Task: estimate the SevenNet-l3i5 (machine-learned potential) result for AcLi₃Sb₂ [P3̄m1] (at the lattice parameters of Li₃AcBi₂).
Answer: Hill-averaged shear modulus G_H 13.39 GPa, Young's modulus (Voigt–Reuss–Hill average) 34.74 GPa, elastic stiffness constant C11 48.78 GPa, elastic stiffness constant C12 16.84 GPa, elastic stiffness constant C13 18.28 GPa and elastic stiffness constant C33 52.82 GPa

Q: What does SevenNet-l3i5 (machine-learned potential) give for Tb₂Ba₃O₅Cl₂ [I4/mmm]?
A: The Hill-averaged shear modulus G_H is 29.15 GPa, the Young's modulus (Voigt–Reuss–Hill average) is 75.59 GPa, the elastic stiffness constant C11 is 122.7 GPa, the elastic stiffness constant C12 is 65.70 GPa, the elastic stiffness constant C13 is 31.45 GPa and the elastic stiffness constant C33 is 80.92 GPa.